Calculated properties

Cs2Zn(N3)4 (space group Pca21, #29), (100) slab, outermost layer half a layer of N, subsurface N, from the bulk band edges; r2SCAN meta-GGA; electron affinity χ: 1.60 eV